Calculated properties

ordered Hf₀.₅Zr₀.₅N (P6̄m2, no. 187), neutral N self-interstitial (Nᵢ), 36-atom cell, from the pure elements; PET-MAD-S 1.6 (machine-learned potential); defect formation energy 3.38 eV
Fe2Pt3PdNi2 (Cmmm), Au substituting for Pt (next to 4 Fe, 4 Ni and 4 Pt), 16.7% Au; PBEsol; average DOS within approximately ±0.4 eV of the Fermi level 0.964 states/eV per atom; DOS spin polarization near EF -53.97 %; total magnetic moment per cell 18.39 μ_B; largest local magnetic moment (spin contribution) 3.209 μ_B